Computed values

* tetragonal cobalt digermanide (No. 140), (100) surface plane: DFT-r2SCAN workfunction 4.70 eV
* monoclinic Na3Ta7N12 (No. 12), (13-3) surface plane: DFT-r2SCAN workfunction 3.04 eV
* hexagonal CaY3CuAu3GaSi3 (No. 194), (11-22) surface plane: DFT-r2SCAN workfunction 3.86 eV
* CrB-type yttrium monosilicide, (111) surface plane: DFT-r2SCAN workfunction 3.61 eV
* orthorhombic Pd2Se (No. 62), (111) surface plane: DFT-r2SCAN workfunction 5.13 eV
* hexagonal Hf2WC3 (No. 194), (10-12) surface plane: DFT-r2SCAN workfunction 3.56 eV
* tetragonal TiMo2Au (No. 131), (212) surface plane: DFT-r2SCAN workfunction 4.27 eV
* rhombohedral W3C2O2 (No. 166), (0001) surface plane: DFT-r2SCAN workfunction 7.23 eV